Calculated properties

We ran HISS on Sc on Si's site next to interstitial H in 4H-SiC (P63mc) (on the quasi-cubic site of Si, net spin 1 μB at charge -1 and 0 μB at charge -2, in a metastable form at charge -1) (remark: one charge is never the lowest (negative U); such values missed their lab check) and found that its emission linewidth at 0 K for electron capture by the -1 charge state is 0.70 eV and its spectral width of the emission at T = 0 K (h⁺ capture, initial q = -2) is 0.33 eV.

When C$_{\mathrm{Si}}$-Pt$_{\mathrm{Si}}$ in diamond cubic Si (Fd$\bar{3}$m) (μ$_{tot}$(q = 0) = 0 μB, μ$_{tot}$(q = -1) = 1 μB) is calculated with DFT (r2SCAN) (remark: such values missed their lab check), the spectral width of the emission at T = 0 K (h⁺ capture, initial q = -1) is 0.10 eV.

When Sn on Zn's site in ZnTe (F-43m) (net spin 0 μB at charge +2 and 1 μB at charge +1) is calculated with HISS (remark: such values missed their lab check), the emission linewidth at 0 K for electron capture by the +2 charge state is 0.19 eV and the spectral width of the emission at T = 0 K (h⁺ capture, initial q = +1) is 0.17 eV.

We ran HISS on Zr on Ga's site next to a vacancy of O in β-Ga2O3 (C2/m) (on the Ga site with 6 O neighbours at a mean 2.00 Å and the O site with 3 Ga neighbours at a mean 1.87 Å, net spin 1 μB at charge +2 and 0 μB at charge +1, in a metastable form at charge +2) (remark: one charge is never the lowest (negative U); the pair isn't bound at some charges; such values missed their lab check) and found that its emission linewidth at 0 K for electron capture by the +2 charge state is 0.56 eV.